First-principles data

Formula & Symmetry & System & Theory & Remark & Result \\
\hline
2H-tungsten diselenide & - & Re-for-W substitution (Re(W)), net magnetization 0 μB (q = +1), 1 μB (q = 0) & HISS & - & configuration-coordinate difference ΔQ between the q = +1 and q = 0 equilibrium geometries 3.51 amu^½ Å; largest atomic displacement between the +1 and 0 charge states 0.17 angstrom \\
monoclinic ZrO2 & P21/c & Ba on Zr's site, net spin 0 μB at charge 0 and 1 μB at charge -1 & DD-r2SCAN & one charge is never the lowest (negative U) & configuration-coordinate difference ΔQ between the q = 0 and q = -1 equilibrium geometries 4.00 amu^½ Å; largest atomic displacement between the 0 and -1 charge states 0.45 angstrom \\
θ-alumina & - & N-for-O substitution (N(O)), O site type: 3 × Al at mean 1.79 Å, spin polarization 0 μB at q = +1 and 1 μB at q = 0 & DD-r2SCAN & - & configuration-coordinate difference ΔQ between the q = +1 and q = 0 equilibrium geometries 3.46 amu^½ Å; largest atomic displacement between the +1 and 0 charge states 0.53 angstrom \\
interstitial H near the interface of HfO2 on Ge(001) & - & 3.8 Å into the amorphous HfO2 from interface 1, the upper (001) face of Ge against HfO2, bonded to 1 O at charge +1, bonded to 3 Hf at charge -1 & HSE & one site in one model; one charge is only metastable; includes a wider rearrangement of the stack; its rebonding leaves an atom further out short of a bond; its depth differs with its charge; this method missed its lab check; includes rebonding & configuration-coordinate difference ΔQ between the +1 and -1 charge states 21.7 amu^½ Å \\